DFT results

interstitial H in amorphous InGaZnO4 (cooled at 3 K/ps) (168-atom sample no. 6) was studied in DD-PBE0 + transition-state theory with r²SCAN prefactors (remark: a learned potential made the glass; the activation energy is too high, to judge by measurements), where its log10 D (cm²/s) at 100 °C, q = +1 equals -22.1, its log10 D (cm²/s) at 200 °C, q = +1 equals -17.6, its log10 D (cm²/s) at 300 °C, q = +1 equals -14.6 and its log10 D (cm²/s) at 400 °C, q = +1 equals -12.5.